- Ti2NbN3 (Pmmm, #47): rSCAN calculated E_g 0.00 eV
- monoclinic indium monoselenide: optB88-vdW m_e* 0.21 m_e; vs observed: InSe (phase not stated): electron mass = 0.143 m_e
- SnPbSi2O8 (Imm2): PBEsol formation energy per atom -1.91 eV/atom
- YBaCuCrO5 (P4mm, #99): PBE (remark: doubtful: it includes the strain energy of another functional's geometry) formation energy per atom -2.24 eV/atom
- ordered InAs0.5Sb0.5 (P-4m2, #115): PBE+D3 (remark: doubtful) elastic stiffness constant C44 26.31 GPa, ν_VRH 0.310, H_V (empirical estimate) 2.983 GPa, longitudinal sound speed in the polycrystalline material 3.624 km/s, polycrystalline shear wave velocity 1.901 km/s, Debye temperature Θ_D from the average sound velocity 198.6 K
- ordered Sn0.5Si0.5O2 (Cmmm, #65): PET-OMat-S (machine-learned potential) lowest zone-centre optic mode frequency (negative when imaginary) 118.4 cm^-1
- GeSc2Te4 (R-3m, #166): PBEsol formation energy per atom -0.29 eV/atom
- TaVO4 (P21/c, #14): LAK (remark: doubtful: it includes the strain energy of another functional's geometry) formation energy per atom -3.07 eV/atom